DFT results

Crystal; Case; Method; Remark; Result
Zr-doped polar orthorhombic HfO2 (Pca2₁) with Zr on 50% of cation sites; stress-free boundary conditions, one quasirandom Hf16Zr16O64 simulation cell, whole-cell polarization switching that swaps polar and spacer layers; HSE06 on r2SCAN+rVV10 geometries; another path to the same state is lower; calculated band gap (at the transition state) 6.4 eV
Ce-doped polar orthorhombic HfO2 (Pca2₁) with Ce on 6.25% of cation sites; ε = -2% (biaxial), (111) film, Hf30Ce2O64 SQS supercell, uniform P reversal, spacer and polar layers trading places; HSE06 on r2SCAN+rVV10 geometries; -; calculated band gap (at the transition state) 4.2 eV
TiO2 anatase; (101) epilayer with +1% biaxial strain, sp. gr. C2/m; r2SCAN+rVV10; not checked against measurements; calculated band gap 2.5 eV
wurtzite AlN with Mg on 4.17% of the cation sites and O on 4.17% of the anion sites; stress-free, one quasi-random Al46Mg2N46O2 cell; HSE06 on r2SCAN+rVV10 geometries; this method missed its lab check; calculated band gap (counting any defect levels) 5.3 eV
Si-doped polar orthorhombic Hf0.5Zr0.5O2 (Pca2₁) with Si on 3.12% of cation sites; fully relaxed, one Zr16Hf15SiO64 SQS, uniform shift-across (SA) switching path through Pbcm, O passing through the cation planes; HSE06 on r2SCAN+rVV10 geometries; -; calculated band gap (at the transition state) 5.6 eV
Mg-substituted m-phase HfO2 (P21/c) with a Mg cation fraction of 6.25% and a compensating O-vacancy fraction of 3.12%; lattice-matched to the polar phase's (001) plane under +2% biaxial strain, own minimum-energy orientation, cation disorder from a single Hf30Mg2O62 SQS; r2SCAN+rVV10; not checked against measurements; calculated band gap (counting any defect levels) 4.2 eV
Be-alloyed rock-salt MgO containing 6 Be in place of Mg per 16 formula units; space group P1, single quasi-random configuration, relaxed stress-free cell; DFT (LDA); "not checked against measurements; the rock-salt cell is probably only metastable; the rock-salt cell is far from its ideal form"; calculated band gap 4.4 eV
La,Y-codoped polar orthorhombic (Pca2_1) ZrO2 with La on 3.12% and Y on 3.12% of the cation sites and compensating vacancies on 1.56% of the O sites; stress-free, Zr30LaYO63 SQS supercell, one configuration; hybrid DFT (HSE06); not checked against measurements; calculated band gap (counting any defect levels) 4.9 eV